DFT results

substitutional Zr on the Se site in freestanding 2H-WSe$_{2}$ monolayer
functional: r2SCAN+rVV10
preferred charge state when the Fermi level lies at the middle of the band gap: 0.00 e

substitutional defect Sb_S in an unsupported GaS sheet one monolayer thick
functional: HSE06 hybrid DFT
preferred charge state when the Fermi level lies at the middle of the band gap: -1 e
q$_{max}$ (stable charge states): 1 e
most negative thermodynamically stable charge: -1 e

Mo on N's site in free-standing monolayer h-BN
functional: rev-vdW-DF2
preferred charge state when the Fermi level lies at the middle of the band gap: 0.00 e

Pt substitutional at the S site of freestanding single-layer 1T-SnS$_{2}$
functional: HSE06 hybrid DFT
remark: a further charge may be stable
preferred charge state when the Fermi level lies at the middle of the band gap: 0.00 e
q$_{max}$ (stable charge states): 2 e
most negative thermodynamically stable charge: 0.00 e

Nb on Mo's site beside C on S's site in free-standing monolayer 2H-MoS2
functional: rev-vdW-DF2
preferred charge state when the Fermi level lies at the middle of the band gap: -1 e

substitutional defect S_Te in an unsupported GaTe sheet one monolayer thick
functional: dielectric-dependent range-separated hybrid r2SCAN
preferred charge state when the Fermi level lies at the middle of the band gap: 0.00 e
sole stable charge state: 0.00 e

1T-ZrS$_{2}$ (monolayer, free-standing), defect: In adatom
functional: dielectric-dependent range-separated hybrid r2SCAN
preferred charge state when the Fermi level lies at the middle of the band gap: 1 e
q$_{max}$ (stable charge states): 1 e
most negative thermodynamically stable charge: -1 e

Si_Ge point defect in unsupported puckered 2D GeSe
functional: HSE06 hybrid DFT
remark: a charge is only barely stable
preferred charge state when the Fermi level lies at the middle of the band gap: 0.00 e
q$_{max}$ (stable charge states): 0.00 e
most negative thermodynamically stable charge: -2 e

1T-HfSe$_{2}$ (monolayer, free-standing), defect: Pd adatom
functional: rev-vdW-DF2
preferred charge state when the Fermi level lies at the middle of the band gap: 0.00 e

free-standing monolayer 2H-MoSe$_{2}$ with C replacing Se next to a vacancy of Se in the opposite Se plane
functional: dielectric-dependent range-separated hybrid r2SCAN
preferred charge state when the Fermi level lies at the middle of the band gap: 0.00 e
q$_{max}$ (stable charge states): 1 e
most negative thermodynamically stable charge: -1 e

P on S's site in free-standing monolayer WS2 (2H) under 2% biaxial tension
functional: dielectric-dependent range-separated hybrid r2SCAN
remark: a charge is only barely stable
preferred charge state when the Fermi level lies at the middle of the band gap: -1 e
q$_{max}$ (stable charge states): 1 e
most negative thermodynamically stable charge: -1 e